Simulation summary

r²SCAN+rVV10 run on BiSb2Se4 (001) (Cmcm), alt. termination finished: surface energy = 0.29 J/m2
r²SCAN+rVV10 run on Cs2Bi8Se13 (P21/m) finished: shear modulus = 18 GPa, Young's modulus = 45 GPa